| Crystal | Symmetry | System | Method | Calculated absorber band gap in the cell [eV] |
|---|---|---|---|---|
| BeZn2P2 | P42/nmc | light: sun, lifetime: 1, gap: HSE06, bands: semilocal | HSE06, without spin-orbit coupling | 1.52 |